Computed values

Q: What does HSE06 (partly with r²SCAN force constants) + T-matrix and Boltzmann transport give for substitutional platinum on the indium site in GaInO4Zn (space group No. 160) (ordered host, 1×10²⁰ defects per cm³ in charge state +1, excluding free-carrier scattering) (remark: the same calculation in r2SCAN missed its lab check on dopants that give free carriers; the defect's scattering is probably a little low; the real, disordered material conducts heat much less well)?
A: The mean phonon-defect scattering rate (0.5 THz) is 0.016 ns⁻¹, the mean phonon-defect scattering rate (1 THz) is 0.23 ns⁻¹ and the mean phonon-defect scattering rate (1.5 THz) is 1.2 ns⁻¹.

Task: estimate the r²SCAN + T-matrix and Boltzmann transport result for a phosphorus interstitial in zinc-blende AsGa (defect charge -1, concentration 1e20 cm⁻³, carrier-phonon scattering not included) (remark: this method missed its lab check on dopants that give free carriers; the defect's scattering is probably a little low).
Answer: mean phonon-defect scattering rate (0.5 THz) 0.18 ns⁻¹, mean phonon-defect scattering rate (1 THz) 5.2 ns⁻¹, mean phonon-defect scattering rate (1.5 THz) 83 ns⁻¹, mean phonon-defect scattering rate (2 THz) 96 ns⁻¹, mean phonon-defect scattering rate (3 THz) 63 ns⁻¹ and mean phonon-defect scattering rate (4 THz) 35 ns⁻¹

Task: estimate the PBEsol (partly with r²SCAN force constants) + T-matrix and Boltzmann transport result for substitutional tungsten on the carbon site in 4H-CSi (4H, C(h) site, q = +2, W off-site in an interstitial-vacancy-like geometry, no phonon-carrier scattering, n_def = 1e20 cm⁻³) (remark: the same calculation in r2SCAN missed its lab check on dopants that give free carriers; the defect's scattering is probably a little low; from a small supercell, whose images affect the defect strongly).
Answer: mean phonon-defect scattering rate (2 THz) 30 ns⁻¹, mean phonon-defect scattering rate (3 THz) 53 ns⁻¹, mean phonon-defect scattering rate (4 THz) 290 ns⁻¹, mean phonon-defect scattering rate (6 THz) 250 ns⁻¹, mean phonon-defect scattering rate (8 THz) 220 ns⁻¹ and mean phonon-defect scattering rate (12 THz) 210 ns⁻¹

Task: estimate the HSE06 (partly with r²SCAN force constants) + T-matrix and Boltzmann transport result for substitutional carbon on the zinc site in sphalerite TeZn (charge state 0, 1×10²⁰ defects per cm³) (remark: the same calculation in r2SCAN missed its lab check; from a small supercell, whose images affect the defect strongly).
Answer: mean phonon-defect scattering rate (0.5 THz) 0.43 ns⁻¹, mean phonon-defect scattering rate (1 THz) 16 ns⁻¹, mean phonon-defect scattering rate (1.5 THz) 49 ns⁻¹ and mean phonon-defect scattering rate (2 THz) 48 ns⁻¹

Q: What does PBEsol (partly with r²SCAN force constants) + T-matrix and Boltzmann transport give for substitutional cobalt on the indium site in cubic AsIn (space group No. 216) (defect charge -1, spin moment 3 μB, concentration 1·10²⁰ cm⁻³, neglecting scattering by free electrons and holes) (remark: the same calculation in r2SCAN missed its lab check on dopants that give free carriers; the defect's scattering is probably a little low; leaves out scattering by the defect's spin or reorientation; the host's gap nearly or wholly closes in this functional)?
A: The mean phonon-defect scattering rate (0.5 THz) is 0.068 ns⁻¹, the mean phonon-defect scattering rate (1 THz) is 2.5 ns⁻¹, the mean phonon-defect scattering rate (1.5 THz) is 33 ns⁻¹ and the mean phonon-defect scattering rate (2 THz) is 54 ns⁻¹.

Q: What does PBEsol (partly with r²SCAN force constants) + T-matrix and Boltzmann transport give for Cr on Sn's site in rutile SnO2 (space group P42/mnm) (neutral, 2 unpaired electrons, 1e20 defects/cm³) (remark: the same calculation in r2SCAN missed its lab check; leaves out scattering by the defect's spin or reorientation; sensitive to a small gap between the defect's levels)?
A: The mean phonon-defect scattering rate (1.5 THz) is 0.94 ns⁻¹, the mean phonon-defect scattering rate (2 THz) is 3.0 ns⁻¹, the mean phonon-defect scattering rate (3 THz) is 23 ns⁻¹, the mean phonon-defect scattering rate (4 THz) is 47 ns⁻¹, the mean phonon-defect scattering rate (6 THz) is 73 ns⁻¹ and the mean phonon-defect scattering rate (8 THz) is 140 ns⁻¹.

Q: What does r²SCAN + T-matrix and Boltzmann transport give for substitutional arsenic on the aluminum site in wurtzite AlN (1 × 10²⁰ cm⁻³ defects in the -1 charge state, 1 unpaired electron each, excluding scattering by free carriers) (remark: this method missed its lab check on dopants that give free carriers; the defect's scattering is probably a little low; leaves out scattering by the defect's spin or reorientation)?
A: The mean phonon-defect scattering rate (2 THz) is 3.4 ns⁻¹, the mean phonon-defect scattering rate (3 THz) is 210 ns⁻¹, the mean phonon-defect scattering rate (4 THz) is 200 ns⁻¹, the mean phonon-defect scattering rate (6 THz) is 150 ns⁻¹, the mean phonon-defect scattering rate (8 THz) is 140 ns⁻¹ and the mean phonon-defect scattering rate (12 THz) is 150 ns⁻¹.

Q: What does r²SCAN + T-matrix and Boltzmann transport give for Rh on Zn's site in wurtzite ZnO (space group P63mc) (neutral, 3 unpaired electrons, 1e20 defects/cm³) (remark: this method missed its lab check; leaves out scattering by the defect's spin or reorientation; the longest shear waves are probably too slow)?
A: The mean phonon-defect scattering rate (0.5 THz) is 0.063 ns⁻¹ and the mean phonon-defect scattering rate (1 THz) is 1.3 ns⁻¹.